crystal; symmetry; system; functional; remark; result
sinoite (Si₂N₂O); -; Al substituting for Si neighboring B substituting for Si, charge -1, spin 1/2, about C1 symmetry, nucleus: N with 3 Si at 1.72 to 1.74 Å, 2.85 Å from the atom with the most spin; PBEsol on HSE06 geometries; -; "isotropic ¹⁴N hyperfine coupling a 3.70 MHz; axial ¹⁴N hyperfine coupling b (A∥ = a + 2b) 2.09 MHz; quadrupole coupling eQVzz/h of ¹⁴N -1.95 MHz; net spin on the atom (in its Voronoi cell) 0.040 electrons"
monoclinic HfO2; P21/c; C on O's site next to Y on Hf's site, in its lowest form at each charge; DD-r2SCAN; not checked against measurements; relaxation volume (charge 0) 10.0 Å³
gas-phase silylation Ni(CH2CHCH2)Cp + SiHCl3 → Ni(SiCl3)Cp + CH3CHCH2; -; -; ωB97X-D3(BJ); -; "activation entropy at 298 K and 1 bar (from separated reactants, triplet path) -158.5 J/(mol K); zero-point contribution to the activation enthalpy (from separated reactants, triplet path) -6.0 kJ/mol"
gaseous Co(acac)3; -; name: tris(acetylacetonato)cobalt; G0W0@ωB97X-D3(BJ)//ωB97X-D3(BJ); not checked against measurements; "binding energy of occupied level 1 (counted from the highest, with levels of like energy grouped) 8.1 eV; binding energy of occupied level 2 (counted from the highest, with levels of like energy grouped) 8.3 eV; binding energy of occupied level 3 (counted from the highest, with levels of like energy grouped) 9.4 eV; binding energy of occupied level 4 (counted from the highest, with levels of like energy grouped) 9.5 eV; binding energy of occupied level 5 (counted from the highest, with levels of like energy grouped) 9.9 eV; binding energy of occupied level 6 (counted from the highest, with levels of like energy grouped) 10.0 eV"
amorphous In-Ga oxide (In:Ga = 2:1); -; defect-free; r2SCAN; "such values missed their lab check, which had only other elements; a learned potential made the glass"; "mean size of the quadrupole coupling C_Q of ¹¹⁵In (mean over 8 quenched samples) 203 MHz; mean size of the quadrupole coupling C_Q of ¹¹⁵In (lowest of 8 quenched samples) 190 MHz; mean size of the quadrupole coupling C_Q of ¹¹⁵In (highest of 8 quenched samples) 217 MHz; scatter (1σ) of the mean size of the quadrupole coupling C_Q of ¹¹⁵In (over 8 quenched samples) 10 MHz"
trigonal Ni₂Al₃; P3̄m1; neutral Ni vacancy; RPBE on r2SCAN geometries; not checked against measurements; formation energy (against bulk Ni) 1.93 eV
rutile GeO2; P42/mnm; Cd on Ge's site, charge -1, spin 1/2, about D2h symmetry, nucleus: Ge with 6 O at 1.83 to 1.93 Å, 2.92 Å from the atom with the most spin, mean of 2 alike; r2SCAN on HSE06 geometries; the isotropic part lacks core polarization; "isotropic ⁷³Ge hyperfine coupling a 9.71 MHz; axial ⁷³Ge hyperfine coupling b (A∥ = a + 2b) -0.13 MHz"
β-Ga2O3; C2/m; Ca on Ga's site next to a vacancy of Ga, on the Ga site with 4 O neighbours at a mean 1.84 Å and the Ga site with 6 O neighbours at a mean 2.00 Å, net spin 2 μB at charge +2 and 1 μB at charge +1, in a metastable form at charge +2 and +1; HISS; "one charge is never the lowest (negative U); the same atoms are lower as another defect; may be a broken-symmetry spin state; this method missed its lab check"; "transition level above valence band (+2/+1) 0.59 eV; transition level below conduction band (+2/+1) 4.80 eV"
reaction Ir(hfac)(CO)2(g) + 9/2 H2(g) + 3/2 O2(g) → Ir(s) + CF3CHO(g) + CO2(g) + 3 CO(g) + CH4(g) + H2O(g) + 3 HF(g); -; hfac: hexafluoroacetylacetonate; ωB97M-V with measured sublimation enthalpies; this method missed its lab check; reaction enthalpy at 298 K -7.66 eV
scission of surface-bound CHCHCH into surface-bound C₂H₂ and CH on Rh(100); -; -; rev-vdW-DF2; not checked against measurements; reaction energy (each species adsorbed separately) -0.71 eV
GaF3(01-12) at its fivefold site; -; ligand transfer F* + AlH(CH3)2 → H* + AlF(CH3)2, which hands H to a top Ga atom (originally bonded to 5 F), 2.01 nm² cell; rev-vdW-DF2//r2SCAN+rVV10; "r2SCAN+rVV10 missed its lab check on barriers; a barrierless path may exist; a higher saddle may lie on the way; a lower path may exist; the saddle covers only a later part of the step; the saddle covers only part of the step; the saddle may be that of another motion"; reverse barrier (from the adsorbed products) 0.41 eV
CdTe (F-43m) with Al replacing 1.56% of the Cd atoms (2.3×10²⁰ cm⁻³); -; regular array of uncharged dopant atoms, r2SCAN+rVV10-optimized cell of the undoped host, spin-orbit effects omitted; TASK on r2SCAN geometries; not checked against measurements; Fermi level above the conduction band edge 0.654 eV
near-interface H interstitial in the o-HfO₂(100)/a-SiO₂ stack; -; 2.8 Å into the amorphous SiO2 from interface 2, bonded to 1 O at charge +1, bonded to 1 Hf + 1 Si at charge -1, Fermi level at the VBM of orthorhombic HfO2, against H2 molecules; HSE06; "one site in one model; its depth differs with its charge; not checked against measurements"; "formation energy (charge +1) -4.01 eV; formation energy (charge -1) 4.64 eV"
ordered Hf₀.₅Zr₀.₅O₂; Pc; La substituting for Zr neighboring Ta substituting for Hf, polar orthorhombic phase, Hf and Zr in alternate (001) planes, charge -1, spin 1/2, about C1 symmetry, nucleus: Zr with 7 O at 2.04 to 2.26 Å, 3.45 Å from the atom with the most spin; PBEsol on HSE06 geometries; "hardly checked against measurements for such a metal; the isotropic part lacks core polarization"; axial ⁹¹Zr hyperfine coupling b (A∥ = a + 2b) -0.64 MHz
neutral aqueous hydrolysis of Si(OH)₂F–OSiH₃ (a cluster mimicking SiO₂) at the Si–O bond; -; with 1 more explicit water, in pure H2O, adduct-forming associative path; ωB97M-V/SMD//B3LYP-D4; this method missed its lab check; "gas-phase electronic part of the Gibbs energy barrier at 25 °C 36.9 kJ/mol; continuum solvation part of the Gibbs energy barrier at 25 °C -14.0 kJ/mol; zero-point part of the Gibbs energy barrier at 25 °C 12.1 kJ/mol; thermal enthalpy part of the Gibbs energy barrier at 25 °C -8.8 kJ/mol; entropic (-TΔS) part of the Gibbs energy barrier at 25 °C 54.6 kJ/mol"
a-InGaO (In:Ga = 1:5); -; O atom (bonded to 1 In and 2 Ga at 1.81 to 2.25 Å), melt-quench model no. 8, without defects; LAK on r2SCAN geometries; "such values missed their lab check; a learned potential made the glass"; quadrupole coupling C_Q of ¹⁷O 4.94 MHz